Computed values

Formula; System; Theory; Remark; Result
adsorbed H2S on a bare β-Si3N4 (0001) surface; undissociated, 0.67 molecules/nm²; RPA@PBEsol//r²SCAN+rVV10; "not checked against measurements; the surface is metastable, as it has a lower form; at best metastable, as a reacted form is lower in r2SCAN+rVV10"; E_ads (negative for stable adsorption) -1.32 eV
H2O on fluorinated alpha-Al2O3(0001) with 15.3 bridge-bonded F per nm²; undissociated, 0.73 molecules/nm²; RPBE-D3//r²SCAN+rVV10; not checked against measurements; E_ads (negative for stable adsorption) -0.11 eV
c-C(CHCH3)CHCHCHCH/Ir(111); -; r²SCAN+rVV10//rev-vdW-DF2; the same calculation in rev-vdW-DF2 missed its lab check; "adsorption energy (negative values indicate binding) -4.26 eV; E_f (vs. CH4(g), H2(g)) 5.09 eV"
atomic I adsorbed on Si-terminated PtSi(011) (axes b < a < c) precovered with 3.8 CH2CHCH2 per nm²; supercell area of 1.58 nm²; RPBE//rev-vdW-DF2; the same calculation in rev-vdW-DF2 missed its lab check on clean surfaces; "adsorption energy (negative values indicate binding) -1.94 eV; change in adsorbate binding energy from the clean surface (positive = weakened, negative = strengthened) 0.38 eV"
HF on the bare (111) surface of bixbyite In2O3; undissociated, 0.56 molecules/nm²; RPA+rSE@PBEsol//r²SCAN+rVV10; "not checked against measurements; at best metastable, as a reacted form is lower in r2SCAN+rVV10"; E_ads (negative for stable adsorption) -0.26 eV
COS on hydroxylated monoclinic HfO2(-111) with 2.3 terminal and 2.3 bridging OH per nm²; undissociated, 0.76 molecules/nm²; RPBE-D3//r²SCAN+rVV10; "not checked against measurements; at best metastable, as a reacted form is lower in r2SCAN+rVV10"; E_ads (negative for stable adsorption) -0.09 eV
SiH4 adsorbed on hydroxylated m-ZrO2(-111), 4.5 bridging OH nm⁻²; undissociated, 0.75 molecules/nm²; RPA@PBEsol//r²SCAN+rVV10; "not checked against measurements; a bond of the surface opens"; E_ads (negative for stable adsorption) -0.53 eV
H2O on Co(0001)-(1×1)-H with H in fcc hollow sites; undissociated, 1.19 molecules/nm²; vdW-DF2; not checked against measurements; E_ads (negative for stable adsorption) -0.13 eV
Al(CH3CH(CH2)CH3)3 adsorbed on Al-terminated γ-TiAl(110); -; rev-vdW-DF2; "this method missed its lab check; some starts fell apart, so it may be short-lived"; "adsorption energy (negative values indicate binding) -1.12 eV; formation energy relative to Al(s), CH4(g) and H2(g) 6.68 eV"
GeCl4/α-cristobalite SiO2(101), surface groups: 2.4 OSiMe3 nm⁻² + 2.4 OH nm⁻²; undissociated, 0.61 molecules/nm²; HSE06-D3//r²SCAN+rVV10; "not checked against measurements; distant slab atoms move, so it may depend on the cell's size; one of several forms of this termination"; E_ads (negative for stable adsorption) -0.48 eV
MoF6 adsorbed on Ru(0001), with a quarter layer of O in hcp hollows (2×2); coverage 0.99 per nm², intact; RPA@PBEsol//r²SCAN+rVV10; "not checked against measurements; partly dissociated, with a bond stretched by over 18%"; E_ads (negative for stable adsorption) -0.78 eV
Si0.5Ge0.5(100)-(2×1) with Cl-capped dimers (one Cl per dimer atom) and adsorbed H2S; undissociated, 0.82 molecules/nm²; r²SCAN+rVV10 in VASP; "not checked against measurements; one random arrangement of the alloy"; E_ads (negative for stable adsorption) -0.18 eV